Calculated properties

DFT-LDA run on W2Mo3N5 [#187] (remark: doubtful: it includes the strain energy of another functional's geometry) finished: formation energy = -0.65 eV per atom